| Crystal | Space group | Functional | mn* parallel to the (001) plane [m0] | c-axis electron effective mass [m0] |
|---|---|---|---|---|
| CsAs4O6I | P6/mmm, No. 191 | r²SCAN+rVV10 | 0.34 | 1.1 |